Simulation summary

Task: estimate the HSE06 result for B on Si's site with added H near the SiO2/Si(001) interface, model 3 (7.7 angstroms inside the silicon from interface 1) (remark: one site in one model; not checked against measurements).
Answer: E_bind (EF at Si VBM, relative to interstitial H at 8.3 Å depth in Si, positive = bound) 0.91 eV, binding energy Eb vs. H_i located 8.3 Å into the Si (EF at mid-gap of Si, positive = bound) 0.91 eV and energy released on capture of an interstitial H atom from 8.3 Å inside the Si (EC − EF = 0 in Si) 0.17 eV